Calculated properties

CH3SH adsorbed on a Ge–Ge dimer of the Si(100) surface under +1% strain / PySCF (PBE-D3) / molecular adsorption energy (positive if bound): 0.934 eV / ΔE‡ for H migration: 0.112 eV / Eb (dissociated molecule): 2.13 eV / energy release on dissociation of the adsorbed molecule: 1.19 eV
AsH3 adsorbed on a Ge–Ge dimer of the Si(100) surface under −2% strain / CCSD(T) embedded in MP2 / molecular adsorption energy (positive if bound): 0.643 eV / ΔE‡ for H migration: 0.578 eV / Eb (dissociated molecule): 2.35 eV / energy release on dissociation of the adsorbed molecule: 1.70 eV
CH3NH2 molecule on a single Si dimer of the silicon (100) surface strained by +3% / CCSD(T) embedded in MP2 / molecular adsorption energy (positive if bound): 1.35 eV / ΔE‡ for H migration: 0.739 eV / Eb (dissociated molecule): 2.54 eV / energy release on dissociation of the adsorbed molecule: 1.19 eV
CH3SH on a Sn–Ge dimer of Ge(100) at −1% strain / PySCF (PBE-D3) / molecular adsorption energy (positive if bound): 0.694 eV / ΔE‡ for H migration: 0.271 eV / Eb (dissociated molecule): 1.68 eV / energy release on dissociation of the adsorbed molecule: 0.986 eV
H2O on a Si–Ge dimer of Si(100) at +1% strain / PySCF (PBE-D3) / molecular adsorption energy (positive if bound): 0.680 eV / ΔE‡ for H migration: 0.171 eV / Eb (dissociated molecule): 2.37 eV / energy release on dissociation of the adsorbed molecule: 1.69 eV
(CH3)(SiH3)NH adsorbed on a Si–Ge dimer of the Si(100) surface under +1% strain / CCSD(T) embedded in MP2 / molecular adsorption energy (positive if bound): 1.45 eV / ΔE‡ for H migration: 0.744 eV / Eb (dissociated molecule): 2.56 eV / energy release on dissociation of the adsorbed molecule: 1.12 eV
CH3SeH molecule on a single Ge dimer of the germanium (100) surface strained by +1% / CCSD(T) embedded in MP2 / molecular adsorption energy (positive if bound): 0.817 eV / ΔE‡ for H migration: 0.104 eV / Eb (dissociated molecule): 2.47 eV / energy release on dissociation of the adsorbed molecule: 1.66 eV
CF3PH2 adsorbed on a Ge–Ge dimer of the Si(100) surface under +2% strain / CCSD(T) embedded in MP2 / molecular adsorption energy (positive if bound): 0.639 eV / ΔE‡ for H migration: 0.599 eV / Eb (dissociated molecule): 2.22 eV / energy release on dissociation of the adsorbed molecule: 1.58 eV